Crystal  Symmetry  experimental value  Theory  Formation energy from the elements [eV atom⁻¹]
CoTi2WN5  Cm  -  r²SCAN  -1.0
WCu  P4/nmm, tetragonal  -  r²SCAN  0.1
V(AsO4)F  P212121, orthorhombic  -  r2SCAN+U+rVV10  -2.0
MnFe2O4  R-3  MnFe2O4 (Fd-3m): formation enthalpy -1229 kJ/mol (298 K)  r²SCAN  -1.7
Mn3AgAsTe2  Imm2, orthorhombic  -  r2SCAN+rVV10  -0.4
Ti4O4N  I4/m, tetragonal  -  r²SCAN  -2.8
MgSi5  Cmcm, orthorhombic  -  GGA-PBEsol  0.0
SrMgSi2F12  P-3, trigonal  -  r²SCAN  -3.7
AlSi2Bi  C2/m  -  r2SCAN+rVV10  0.1
Ca3Ag4Au3  Pnma, orthorhombic  -  r²SCAN  -0.5
MnZnAl2  P4/mmm, tetragonal  -  r²SCAN  -0.1
YV6W  Pmmn, orthorhombic  -  r²SCAN  0.1